r²SCAN+D4 run on CdCu₆Ga₂Mg₃ (P3m1, no. 156) (remark: doubtful: it includes the strain energy of another functional's geometry) finished: enthalpy of mixing ΔH_mix from the P63/mmc end members Mg₂Cu₃Ga and Cd₂Cu₃Ga = -6.681 meV per atom